crystal  space group  system  method  mean outward relaxation of the nearest neighbours around the defect [Å]  largest host-atom relaxation distance [Å]
rhombohedral manganese(II) oxide  R3̄m  neutral vacancy on the O sublattice (V(O)), biaxial ε∥ = -3.6% on (0001), 28 atoms/cell  PBEsol  -0.141  0.141